formula, case, theory, remark, activation energy relative to the separately adsorbed reactants [eV]
surface step MoF5* + Si* ⟶ MoF4* + SiF* on Mo5Si3(110) terminated by Si, -, r2SCAN+rVV10//rev-vdW-DF2, the same calculation in rev-vdW-DF2 missed its lab check; a much lower path may exist, 1.54
reaction MoCp(CO)2(NO)* + O* → Mo(cyclo[CCHCHCHCH])(CO)2(NO)* + OH* on Mo(110) precovered with 4.6 O per nm², 1.75 nm² cell, rev-vdW-DF2, "this method missed its lab check on clean surfaces' barriers; the barrier may be too high, as the path starts above the reactants' lowest state", 2.94